1. low-density non-crystalline InGaZnO4 (mass density 4.75 g/cm³), In atom (bonded to 5 O; 3.92 Å from the defect) at an O vacancy (charge 0; the missing O was bonded to 2 In, 1 Ga and 1 Zn; nearest metals Zn at 1.8 Å, Ga at 1.9 Å, In at 2.6 Å, In at 2.6 Å and Ga at 3.3 Å): r2SCAN (remark: not checked against measurements; a learned potential made the glass; with the core hole its sign may differ) ΔEB(In 1s, initial state) with respect to the pristine-film In average 0.21 eV, In 1s binding energy shift without final-state effects, relative to the same atom in the absence of the defect 0.05 eV